[vdW-DF3-opt2] CuGaGe [#216] (remark: without LO-TO splitting): highest-frequency Γ mode without LO–TO splitting = 181 cm^-1
[DFT-PBEsol] Mg2Si2Y [#123] (remark: without LO-TO splitting): highest-frequency Γ mode without LO–TO splitting = 482 cm^-1
[DFT-r2SCAN] InOSe2Y [#129] (remark: without LO-TO splitting): highest-frequency Γ mode without LO–TO splitting = 491 cm^-1
[vdW-DF2] GeO [P63mc] (remark: without LO-TO splitting): highest-frequency Γ mode without LO–TO splitting = 568 cm^-1
[DFT-PBEsol] Al2IrNb [#123] (remark: without LO-TO splitting): highest-frequency Γ mode without LO–TO splitting = 406 cm^-1
[r2SCAN+D3(BJ)-ATM] rutile (titanium(IV) oxide), +5.4% [110]/[001] shear strain (remark: without LO-TO splitting): highest-frequency Γ mode without LO–TO splitting = 819 cm^-1; vs experiment: unstrained TiO2 (rutile, P42/mnm): highest zone-centre phonon 826 cm⁻¹ (single crystal, B2g mode)
[DFT-PBEsol] F2TeTh [#59], -2.4% [001] uniaxial strain, lateral dimensions fixed (remark: without LO-TO splitting): highest-frequency Γ mode without LO–TO splitting = 391 cm^-1
[DFT-PBEsol] KBeP [P63/mmc] (remark: without LO-TO splitting): highest-frequency Γ mode without LO–TO splitting = 611 cm^-1